Task: estimate the r²SCAN+rVV10 with HSE06 band edges result for a Ga<sub>Ge</sub> center in monoclinic GeSb<sub>4</sub>S<sub>7</sub> (space group P2<sub>1</sub>/m) (remark: further charges may be stable).
Answer: (+/-) CTL above the VBM 0.96 eV and (+/-) CTL below the CBM 0.67 eV

Task: estimate the r²SCAN with HSE06 band edges result for a F<sub>i</sub> center in rhombohedral BaPbF<sub>6</sub> (space group R-3).
Answer: number of singly occupied orbitals in the +1 charge state 0.00, number of singly occupied orbitals in the 0 charge state 1 and number of singly occupied orbitals in the -1 charge state 0.00

Q: What does r2SCAN give for a dilute O solute on N's site in Ti5MoN6 (space group C2/m)?
A: The enthalpy of dissolution per solute atom at saturation is 0.69 eV and the solute relaxation volume is 1.4 Å³ per solute atom.

Task: estimate the r2SCAN result for the (101) surface of RuAs (space group Pnma) (ending in As over As and 2 Ru).
Answer: mean tensile surface stress (τ<sub>11</sub> + τ<sub>22</sub>)/2 3.4 N/m

Q: What does r²SCAN+rVV10 give for rhombohedral La<sub>4</sub>Ir<sub>2</sub>Ag (space group R-3m)?
A: The geometric thickness of one layer (without vdW radii) is 10.26 Å, the single-layer strain on separation from the parent crystal is 0.2 %, the interlayer d-spacing of the bulk is 13.86 Å and the minimum interatomic separation between neighbouring layers is 4.34 Å.

Q: What does r2SCAN give for a dilute O<sub>B</sub> center in orthorhombic Fe<sub>2</sub>AlB<sub>2</sub> (space group Cmmm)?
A: The enthalpy of dissolution per solute atom at saturation is 5.71 eV and the solute relaxation volume is 4.8 Å³ per solute atom.

Q: What does r²SCAN+rVV10 give for the (11-20) facet of hexagonal LaBr<sub>3</sub> (top layer Br, then Br)?
A: The outward relaxation of surface Br atoms relative to the slab center is -0.09 Å.

Q: What does r²SCAN+rVV10 give for rhombohedral Eu<sub>2</sub>PI (space group R-3m)?
A: The enthalpy of formation is -1.7 eV per atom.

Q: What does HSE06 give for a nearest-neighbor Al<sub>Si</sub>–Al<sub>Si</sub> pair in 3C-SiC (remark: Al_Si(0) may not be converged)?
A: The E<sub>b</sub> for Fermi level at the valence band maximum (positive = bound) is 0.01 eV and the E<sub>b</sub> for neutral defects (positive = bound) is 0.01 eV.

Q: What does r2SCAN give for the (101) facet of tetragonal BaCu<sub>2</sub>As<sub>2</sub> (space group I4/mmm) (top layer As, then Cu)?
A: The surface energy σ is 0.7 J m⁻².

Task: estimate the HSE06 result for a nearest-neighbor Si<sub>Hf</sub>–Al<sub>Zr</sub> pair in monoclinic HfZrO<sub>4</sub> (space group Pc) (ordered alloy structure) (remark: the host may rearrange around Al_Zr–Si_Hf(+1)).
Answer: E<sub>b</sub> for Al<sub>Zr</sub><sup>0</sup> + Si<sub>Hf</sub><sup>+</sup> → (Al<sub>Zr</sub>-Si<sub>Hf</sub>)<sup>+</sup> (positive = bound) 0.52 eV

Q: What does r2SCAN give for the (101) facet of tetragonal Ti<sub>4</sub>N<sub>5</sub> (space group I4/m) (top layer N, then Ti, N and Ti)?
A: The WF is 3.9 eV.